Calculated properties

Q: What does HSE give for neutral antisite molybdenum on the tantalum sublattice (next to 5 Mo and 9 Ta) in TaMo (P4/nmm) (32-atom cell, Ta-rich) (remark: doubtful: it includes the strain energy of another functional's geometry)?
A: The formation enthalpy is 0.41 eV.